When GaGeO3 (P-31m) (temperature: 600) is calculated with Boltzmann equation in the hybrid HSE06, the mean lattice thermal conductivity at 600 K by the Boltzmann equation in HSE06 is 11.33 W/(m K), the lattice thermal conductivity in its worst direction at 600 K by the Boltzmann equation in HSE06 is 8.80 W/(m K), the ratio of the best direction's lattice thermal conductivity to the worst's at 600 K by the Boltzmann equation in HSE06 is 1.43, the mean width of the phonons, as a share of their frequency, at 600 K by the Boltzmann equation in HSE06 is 3.00 % and the share of the lattice thermal conductivity that is tunnelling between modes at 600 K by the Boltzmann equation in HSE06 is 4.00 %.

When Cu<sub>2</sub>GeMgTe<sub>4</sub> (I-42m) (temperature: 600) is calculated with Boltzmann equation in the hybrid HSE06, the mean lattice thermal conductivity at 600 K by the Boltzmann equation in HSE06 is 2.45 W/(m K), the lattice thermal conductivity in its worst direction at 600 K by the Boltzmann equation in HSE06 is 2.16 W/(m K), the ratio of the best direction's lattice thermal conductivity to the worst's at 600 K by the Boltzmann equation in HSE06 is 1.20, the mean width of the phonons, as a share of their frequency, at 600 K by the Boltzmann equation in HSE06 is 3.99 % and the share of the lattice thermal conductivity that is tunnelling between modes at 600 K by the Boltzmann equation in HSE06 is 4.60 %.